Simulation summary

SZr (No. 194) was studied in MS0, where its E_f equals -1.64 eV per atom. OSc3Ti (No. 221) (keeping the Sc3SnO lattice) was studied in hybrid DFT (HSE06), where its average DOS within approximately ±0.2 eV of the Fermi level equals 0.625 states/eV per atom and its spin polarisation of the electronic states near the Fermi level equals -38.19 %.